First-principles data

| crystal | system | theory | remark | result |
|---|---|---|---|---|
| As on Ga's site near the interface of Al2O3 on As-terminated In0.5Ga0.5As(001) | 5.4 Å into the In0.5Ga0.5As from interface 2, the lower As-terminated (001) face of In0.5Ga0.5As against Al2O3, at a site bonded to 4 As | HSE06 | one site in one model; this method missed its lab check | isotropic HFCC (75As) of the atom with the largest spin population, charge state -1 19.1 MHz |
| As_Ga near the interface of pseudomorphic In0.5Ga0.5As on InP(001) | 8.1 Å inside the In0.5Ga0.5As layer from interface no. 1, 4-fold As coordination | HSE06 | one site in one model; this method missed its lab check | isotropic HFCC (75As) of the atom with the largest spin population, charge state +1 235.3 MHz |
| interstitial H near the HfO2–GaAs(001) interface (Ga-terminated GaAs) | 2.5 Å into the GaAs from interface 2, the lower cation-terminated (001) face of GaAs against HfO2, bonded to 1 As at charge +1, bonded to 1 Ga at charge -1 | HSE06 | one site in one model; this method missed its lab check | isotropic HFCC (75As) of the atom with the largest spin population, charge state 0 80.5 MHz |